DFT results

Crystal, Symmetry, Case, Theory, Remark, Result, experimental value
monoclinic TiMoS₄ (titanium molybdenum sulfide), "Cm, monoclinic", -, PBE+D3(BJ), -, average DOS within approximately ±0.2 eV of the Fermi level 0.574 states/eV per atom, -
rhombohedral BeSnCTe, "R3m, rhombohedral", -, DFT (LDA), -, average DOS within approximately ±0.2 eV of the Fermi level 0.564 states/eV per atom; mean magnitude of the group velocity on the Fermi surface 7.094 10⁵ m/s, -
V2O3, R-3m, at 8 GPa, DFT (PBE), -, average DOS within approximately ±0.2 eV of the Fermi level 0.332 states/eV per atom, -
CaHg2P2, I4/mmm, -, DFT (r2SCAN), -, average DOS within approximately ±0.2 eV of the Fermi level 0.393 states/eV per atom, -
W5Co3Pt2, P4/mmm, -, DFT (LDA), -, average DOS within approximately ±0.2 eV of the Fermi level 0.620 states/eV per atom, -
orthorhombic IrCoSi₂ (iridium cobalt silicide), "Pmn2₁, orthorhombic", constrained to the IrPtSi₂ lattice, DFT (PBEsol), -, average DOS within approximately ±0.2 eV of the Fermi level 0.808 states/eV per atom, -
Li2Si, R-3m, -1% uniaxial strain along [0001], DFT (PBE), -, average DOS within approximately ±0.2 eV of the Fermi level 0.187 states/eV per atom, -
trigonal ordered Ta₀.₅Nb₀.₅N, "P3m1, trigonal", -, WC, -, average DOS within approximately ±0.2 eV of the Fermi level 0.248 states/eV per atom; mean magnitude of the group velocity on the Fermi surface 3.372 10⁵ m/s, -
hexagonal GaTe, "P6₃/mmc, hexagonal", -, DFT (PBEsol), -, average DOS within approximately ±0.2 eV of the Fermi level 0.024 states/eV per atom, -
hexagonal Li-Pd compound LiPd, "P6̄m2, hexagonal", -1.5% isotropic strain within the (101̄0) plane, DFT (PBEsol), -, average DOS within approximately ±0.2 eV of the Fermi level 0.315 states/eV per atom; mean magnitude of the group velocity on the Fermi surface 7.609 10⁵ m/s; strain energy 3.439 meV per atom; average in-plane stress (tensile positive) -2.580 GPa, -
cubic Fe-Sn compound Fe₃Sn, "Fm3̄m, cubic", -, DFT (LDA), -, average DOS within approximately ±0.2 eV of the Fermi level 0.902 states/eV per atom; mean magnitude of the group velocity on the Fermi surface 3.259 10⁵ m/s; spin polarization P close to the Fermi level -42.02 %; maximum site-projected spin moment 2.621 Bohr magnetons, "Fe3Sn (D0_19, P63/mmc): ordered moment 2.27 μB (for Fe, 77 K)"
orthorhombic Au-Hg-Sn compound AuHgSn₈, "C222, orthorhombic", "+1.6% [100] uniaxial strain, lateral dimensions fixed", DFT (PBE), doubtful, average DOS within approximately ±0.2 eV of the Fermi level 0.371 states/eV per atom, -